| Compound | Symmetry | Case | Method | Result |
|---|---|---|---|---|
| GaAs₅Se₆Te₃ | P3m1, #156 | (0001) biaxial strain, ε = -1.5% | evGW0@r2SCAN | calculated band gap 0.3 eV |
| Cd₃SnS₂Se₂ | Pmm2, #25 | - | r2SCAN | heat of formation -0.6 eV atom⁻¹ |
| TiNbMo₂O₆ | R3, #146 | external pressure of 5 GPa | r2SCAN | calculated band gap 0.0 eV |
| Pd₅PtC₂ | C2, #5 | - | r2SCAN+rVV10 | volume per atom 13 Å³/atom |